With transition-state theory on HSE06-D3(BJ)//r2SCAN+rVV10, we obtain for the reaction Mo(cht)(CO)3 → Mo(cht)(CO)2* + CO (Mo(cht)(CO)3 = tricarbonyl(cycloheptatriene)molybdenum) at a full inhibitor layer of (dimethylamino)trimethylsilane (bound by SiMe3(NMe2) + H* → SiC3H9* + C2H7N; 2.8 per nm²), less one molecule per cell, on amorphous SiO₂ with 4.1×10¹⁴ OH/cm² (1.45 nm² periodic slab, gas held at 10 Pa) (remark: not checked against measurements; from a constrained structure, not a true saddle; one patch of a glass that a learned potential made; the slab has a lower form; with estimated vibrations) a log10 of the net rate per site in s⁻¹, ignoring competing reactions (150 °C) of -16.7, a log10 of the net rate per site in s⁻¹, ignoring competing reactions (250 °C) of -13.7 and a log10 of the net rate per site in s⁻¹, ignoring competing reactions (350 °C) of -11.7.
Calculations on the reaction SiMe3Cl → C3H8ClSi* + H* (by C-H scission; SiMe3Cl = chlorotrimethylsilane) on clean W(110) surface (1.13 nm² periodic slab, gas held at 10 Pa) with transition-state theory on r2SCAN+rVV10 (remark: this method missed its lab check on sticking probabilities; assumes that the H is carried off; with estimated vibrations) yield a log10 of the net rate per site in s⁻¹, ignoring competing reactions (150 °C) of 3.9, a log10 of the net rate per site in s⁻¹, ignoring competing reactions (250 °C) of 3.3, a log10 of the net rate per site in s⁻¹, ignoring competing reactions (350 °C) of 2.9 and a log10 of the net rate per site in s⁻¹, ignoring competing reactions (450 °C) of 2.6.
Calculations on the reaction N-H* + RuCp2 → N-Ru(C5H5)* + CpH (RuCp2 = bis(cyclopentadienyl)ruthenium) at a full inhibitor layer of acetylacetone (enol) (bound by Hacac + NH2* → C5H7O2* + NH3; 3.4 per nm²) on a-Si₃N₄ surface bearing 4.3 NH₂ groups and 4.3 NH groups per nm² (1.16 nm² periodic slab, gas held at 10 Pa) with transition-state theory on rev-vdW-DF2//r2SCAN+rVV10 (remark: not checked against measurements; from a constrained structure, not a true saddle; its edge-sharing tetrahedra may be unusually reactive; one patch of a glass that a learned potential made; the final products' energy is unknown; the slab has a lower form; with estimated vibrations) yield a log10 of the net rate per site in s⁻¹, ignoring competing reactions (150 °C) of -68.6, a log10 of the net rate per site in s⁻¹, ignoring competing reactions (250 °C) of -55.6 and a log10 of the net rate per site in s⁻¹, ignoring competing reactions (350 °C) of -46.7.